crystal & case & theory & remark & result \\
\hline
melt-quenched amorphous Al2O3 & Ce at the Al position (Ce_Al) & HSE06 hybrid DFT & this method missed its lab check; a learned potential made the glass & std. dev. over sites, vertical level vs. VBM, +1 → 0 0.46 eV; std. dev. over sites, vertical level vs. VBM, 0 → +1 0.54 eV \\
amorphous ZrO2 & Y on Zr's site & HSE06 hybrid DFT & this method missed its lab check; a learned potential made the glass; only 3 of 6 sites gave a value & std. dev. over sites, vertical level vs. VBM, 0 → -1 0.18 eV \\
melt-quenched amorphous Sc2O3 & Zr at the Sc position (Zr_Sc) & HSE06 hybrid DFT & this method missed its lab check; a learned potential made the glass; only 2 of 6 sites gave a value & std. dev. over sites, vertical level vs. VBM, +1 → 0 0.08 eV \\
melt-quenched amorphous Ta2O5 & Fe interstitial defect (Fe_i) & HSE06 hybrid DFT & this method missed its lab check; a learned potential made the glass & std. dev. over sites, vertical level vs. VBM, +3 → +2 0.16 eV; std. dev. over sites, vertical level vs. VBM, +2 → +3 0.18 eV; std. dev. over sites, vertical level vs. VBM, +1 → +2 0.24 eV \\
melt-quenched amorphous Si4N2O5 & Ir at the Si position (Ir_Si) & HSE06 hybrid DFT & this method missed its lab check in oxides; a learned potential made the glass; HSE06 spreads holes too much in silica & std. dev. over sites, vertical level vs. VBM, +1 → 0 0.45 eV; std. dev. over sites, vertical level vs. VBM, 0 → -1 0.36 eV; std. dev. over sites, vertical level vs. VBM, -1 → 0 0.54 eV; std. dev. over sites, vertical level vs. VBM, -2 → -1 0.50 eV \\
melt-quenched amorphous SrTiO3 & C interstitial defect (C_i) & HSE06 hybrid DFT & this method missed its lab check; a learned potential made the glass; often inside a band & std. dev. over sites, vertical level vs. VBM, +3 → +4 1.39 eV; std. dev. over sites, vertical level vs. VBM, +2 → +3 0.40 eV \\
melt-quenched amorphous SnO2 & C at the O position (C_O) & HSE06 hybrid DFT & this method missed its lab check; a learned potential made the glass; only 3 of 6 sites gave a value & std. dev. over sites, vertical level vs. VBM, 0 → +1 0.27 eV \\
melt-quenched amorphous HfSiO4 & C interstitial defect (C_i) & HSE06 hybrid DFT & this method missed its lab check; a learned potential made the glass; only 3 of 6 sites gave a value & std. dev. over sites, vertical level vs. VBM, +2 → +1 0.40 eV \\